[one-shot HSE06 on r2SCAN+rVV10 orbitals and geometries] slab model of the orthorhombic Pca21 HfO2 (100) surface (free-standing, 6 cation layers), polarization axis c, lattice free to relax in plane, areas based on the as-cleaved geometry, adsorbate-free (remark: not checked against measurements): energy of the crystal that it was cut from relative to the bulk monoclinic (P21/c) phase = 71.9 meV per cation
[PBEsol on r2SCAN+rVV10 geometries] a free-standing (100) film of 6 cation layers cut from non-polar orthorhombic (Pbcn) ZrO2, indexed on a 5.0 × 5.6 × 5.2 Å cell, bare (remark: not checked against measurements): energy of the crystal that it was cut from relative to the bulk monoclinic (P21/c) phase = 159.5 meV per cation